With HSE06, we obtain for a V$_{\mathrm{Ba}}^{0}$ center (15-fold site) in Ga$_{2}$Ba$_{3}$ in P4/mbm (40-atom cell, Ba-rich) (remark: doubtful: it includes the strain energy of another functional's geometry) an E$_{form}$ of 1.60 eV.
With r2SCAN+D3(BJ), we obtain for a W$_{\mathrm{Mo}}^{0}$ center (site 2 of 2) in Mo$_{2}$WTaS$_{8}$ in Pm (24-atom cell, from the pure elements) an E$_{form}$ of 0.20 eV.
With GGA-PBEsol, we obtain for a V$_{\mathrm{Ca}}^{0}$ center in AlZn$_{3}$Cu$_{4}$Ca$_{2}$ in P$\bar{4}$m2 (30-atom cell, from the pure elements) an E$_{form}$ of 3.14 eV.
Calculations on a V$_{\mathrm{P}}^{0}$ center in B$_{4}$P$_{2}$AsSb in P$\bar{4}$m2 (32-atom cell, from the pure elements) with r²SCAN (remark: doubtful: the cell, or its vacuum, may be too small for this result) yield an E$_{form}$ of 4.94 eV.
With LDA, we obtain for a Zr$_{\mathrm{Y}}^{0}$ center in Zr$_{2}$Y$_{2}$N$_{3}$ in P$\bar{1}$ (35-atom cell, from the pure elements) (remark: doubtful: it includes the strain energy of another functional's geometry) an E$_{form}$ of 0.18 eV.
With HSE06, we obtain for a neutral In vacancy (site 4 of 4) in In4Al4PAs7 in R3m (48-atom cell, from the pure elements) (remark: doubtful: it includes the strain energy of another functional's geometry) an E$_{form}$ of 3.91 eV.
With vdW-DF-cx, we obtain for a Ti$_{\mathrm{Cu}}^{0}$ center (9-fold site) in Cu$_{4}$Ti$_{3}$Si$_{2}$ in P$\bar{6}$2m (27-atom cell, from the pure elements) (remark: doubtful: it includes the strain energy of another functional's geometry) an E$_{form}$ of 1.51 eV.
Calculations on a V$_{\mathrm{Li}}^{0}$ center in LiNaK$_{2}$Te$_{2}$ in P$\bar{4}$m2 (48-atom cell, from the pure elements) with r2SCAN+D3(BJ)-ATM yield an E$_{form}$ of 2.66 eV.
Calculations on a V$_{\mathrm{Zn}}^{0}$ center (next to 5 Ag, 2 La and 5 Zn) in Zn$_{7}$Ag$_{5}$La in C2 (26-atom cell, from the pure elements) with PET-OMat-S (machine-learned potential) yield an E$_{form}$ of 0.60 eV.
With GAM, we obtain for a neutral N vacancy (5-fold site) in Hf4N5 in I4/m (36-atom cell, N-rich) (remark: doubtful: it includes the strain energy of another functional's geometry) an E$_{form}$ of 2.51 eV.
With MACE-MPA-0 (machine-learned potential), we obtain for a He$_{\mathrm{i}}^{0}$ center in Li$_{9}$NS$_{3}$ in Pm$\bar{3}$m (52-atom cell, from the pure elements) an E$_{form}$ of 0.01 eV.
Calculations on a V$_{\mathrm{Mo}}^{0}$ center in Cu$_{2}$Pt$_{9}$Mo in P4/mmm (48-atom cell, from the pure elements) with r²SCAN yield an E$_{form}$ of 1.21 eV.
With HSE06, we obtain for a V$_{\mathrm{Zr}}^{0}$ center (4-fold site) in GaZr$_{4}$C$_{2}$ in Cmcm (42-atom cell, from the pure elements) (remark: doubtful: it includes the strain energy of another functional's geometry) an E$_{form}$ of 6.74 eV.
With GGA-PBEsol, we obtain for a V$_{\mathrm{As}}^{0}$ center in CaAsP$_{2}$ in P$\bar{1}$ (32-atom cell, from the pure elements) an E$_{form}$ of 0.99 eV.
With r2SCAN+rVV10, we obtain for a V$_{\mathrm{Fe}}^{0}$ center in GaIrFe in P$\bar{6}$2m (27-atom cell, from the pure elements) (remark: doubtful: it includes the strain energy of another functional's geometry) an E$_{form}$ of 1.39 eV.
Calculations on a V$_{\mathrm{Ga}}^{0}$ center (site 1 of 2) in GaIn$_{3}$Se$_{4}$ in P1 (32-atom cell, from the pure elements) with r2SCAN+D4 (remark: doubtful: it includes the strain energy of another functional's geometry) yield an E$_{form}$ of 2.66 eV.
With r2SCAN+SOC, we obtain for a neutral Rh vacancy (site 1 of 4) in Sc2TaRh9 in P4/mmm (48-atom cell, from the pure elements) (remark: doubtful: it includes the strain energy of another functional's geometry) an E$_{form}$ of 2.50 eV.
With SOGGA, we obtain for a V$_{\mathrm{Te}}^{0}$ center (3-fold site) in a sheet of Sb$_{2}$Te$_{5}$ (35-atom cell, Sb-rich) (remark: doubtful: it includes the strain energy of another functional's geometry) an E$_{form}$ of 0.88 eV.
With SevenNet-l3i5 (machine-learned potential), we obtain for a neutral P-on-In antisite in InAl4P4Sb in R3m (40-atom cell, from the pure elements) an E$_{form}$ of 0.87 eV.
Calculations on a V$_{\mathrm{Pd}}^{0}$ center (site 1 of 4) in In$_{3}$Pd$_{7}$ in C2/m (30-atom cell, Pd-rich) with GGA-PBEsol (remark: doubtful: it relaxed to a cell whose proportions differ from the given one's by over 8%) yield an E$_{form}$ of 1.35 eV.
Calculations on a V$_{\mathrm{O}}^{0}$ center (site 3 of 4) in U$_{2}$CaSrO$_{8}$ in P2/m (24-atom cell, from the pure elements) with HSE06 (remark: doubtful: it includes the strain energy of another functional's geometry) yield an E$_{form}$ of 1.78 eV.
With PET-OMat-S (machine-learned potential), we obtain for a Ga$_{\mathrm{Sn}}^{0}$ center in Sn$_{2}$GaAu$_{7}$Sb$_{2}$ in I4/mmm (24-atom cell, from the pure elements) an E$_{form}$ of -0.08 eV.
Calculations on a V$_{\mathrm{Rh}}^{0}$ center (11-fold site) in Rh$_{2}$Ta in P6$_{3}$/mmc (36-atom cell, Rh-rich) with GGA-PBEsol yield an E$_{form}$ of 1.27 eV.
With HSE06, we obtain for a V$_{\mathrm{O}}^{0}$ center (5-fold site) in UNa$_{4}$O$_{5}$ in I4/m (40-atom cell, from the pure elements) (remark: doubtful: it includes the strain energy of another functional's geometry) an E$_{form}$ of 4.89 eV.
With AM05, we obtain for a V$_{\mathrm{Sr}}^{0}$ center in Sr$_{3}$SbBr$_{3}$ in Pm$\bar{3}$m (28-atom cell, from the pure elements) (remark: doubtful: it includes the strain energy of another functional's geometry) an E$_{form}$ of 4.38 eV.
Calculations on a neutral Sn-on-Ag antisite (site 2 of 2) in Ag2SnSb in P21/m (32-atom cell, from the pure elements) with r2SCAN-L (remark: doubtful: it includes the strain energy of another functional's geometry) yield an E$_{form}$ of 0.38 eV.
Calculations on a neutral Sr vacancy (9-fold site) in Sr2Ir2InSi in P4mm (24-atom cell, from the pure elements) with r2SCAN+SOC yield an E$_{form}$ of 1.56 eV.
Calculations on a V$_{\mathrm{Al}}^{0}$ center in NbAlCN in P3m1 (36-atom cell, from the pure elements) with SevenNet-l3i5 (machine-learned potential) yield an E$_{form}$ of 3.49 eV.
With r2SCAN+rVV10, we obtain for a V$_{\mathrm{In}}^{0}$ center in InAu$_{2}$PdCo in P3m1 (30-atom cell, from the pure elements) (remark: doubtful: it includes the strain energy of another functional's geometry) an E$_{form}$ of 2.41 eV.
Calculations on a V$_{\mathrm{Ag}}^{0}$ center (14-fold site) in Ag$_{4}$LaMg$_{2}$Ca in R$\bar{3}$m (32-atom cell, from the pure elements) with vdW-DF2 (remark: doubtful: it includes the strain energy of another functional's geometry) yield an E$_{form}$ of 0.61 eV.
With optPBE-vdW, we obtain for a neutral O interstitial in Zr4TaNb3N8 in Amm2 (32-atom cell, from the pure elements) (remark: doubtful: it includes the strain energy of another functional's geometry) an E$_{form}$ of -0.07 eV.
With r²SCAN, we obtain for a neutral La vacancy in LaPd4Al in Cmmm (36-atom cell, from the pure elements) an E$_{form}$ of 4.76 eV.